DFT results

PtSe2 (space group P6_3/mmc) by r2SCAN+rVV10 => crystal density 9.295 g/cm^3, avg. NN distance r_NN 2.557 Å, unit-cell parameter a 3.600 Å, unit cell dimension c 11.24 Å, shortest Pt nearest-neighbor distance 2.557 Å; vs observed: PtSe2 (P-3m1): density = 9.53 g/cm³
La5Pb4 (space group C2/m) by r²SCAN => crystal density 8.189 g/cm^3, avg. NN distance r_NN 3.267 Å, unit-cell parameter a 12.20 Å, cell parameter along the b axis 4.867 Å, unit cell dimension c 11.35 Å, lattice angle β of the conventional cell 113.6 degrees
IrNi3Si5Zr3 (space group R3m) by PBEsol => crystal density 6.749 g/cm^3, avg. NN distance r_NN 2.377 Å, unit-cell parameter a 3.932 Å, unit cell dimension c 43.14 Å, average of the 10 shortest interatomic distances from the Zr site 2.849 Å
P4S3Se2 (space group C2/c) by r2SCAN+D3(BJ) => crystal density 2.963 g/cm^3, avg. NN distance r_NN 2.160 Å, unit-cell parameter a 9.576 Å, cell parameter along the b axis 11.04 Å, unit cell dimension c 8.414 Å, lattice angle β of the conventional cell 107.7 degrees
NiTi8 (space group I4/mmm) by r²SCAN => crystal density 5.043 g/cm^3, avg. NN distance r_NN 2.715 Å, unit-cell parameter a 9.780 Å, unit cell dimension c 3.041 Å, mean distance between the Ti site and its first-shell neighbors 2.892 Å
ScIrNiGa (space group P63mc) by r²SCAN => crystal density 9.787 g/cm^3, avg. NN distance r_NN 2.569 Å, unit-cell parameter a 4.162 Å, unit cell dimension c 8.270 Å, average of the 11 shortest interatomic distances from the Ir site 2.700 Å
Bi2KNbO6 (space group R3) by r²SCAN => crystal density 6.763 g/cm^3, avg. NN distance r_NN 2.121 Å, unit-cell parameter a 5.979 Å, unit cell dimension c 15.37 Å, average of the 6 shortest interatomic distances from the Bi site 2.392 Å
PdSb3Sc2 (space group P-4m2) by r²SCAN => crystal density 6.822 g/cm^3, avg. NN distance r_NN 2.922 Å, unit-cell parameter a 3.925 Å, unit cell dimension c 8.874 Å, average of the 9 shortest interatomic distances from the Sc site 3.024 Å